Calculated properties

## AuSc3 (No. 223)
PBEsol results
computed VBM–CBM gap: 0.00 eV

## ordered Mg0.4Cd0.4Hg0.2Te (No. 44), (100)-plane biaxial strain: -0.8%
PBEsol+D3 results
computed VBM–CBM gap: 0.92 eV